Computed values

Crystal; Symmetry; System; Functional; Smallest ħω of the three localized P modes in a rigid host lattice [meV]; Intermediate ħω of the three localized P modes in a rigid host lattice [meV]; Energy of the highest of the three local vibrational modes of P in a frozen host lattice [meV]
NiSi; Pnma; P interstitial, other low-lying configuration, P substitutes for a kicked-out Ni, 3 Ni and 4 Si nearest neighbours, Ni sublattice distorted, 0.54 Å off nearest ideal Ni site; DFT-r2SCAN; 30; 46; 52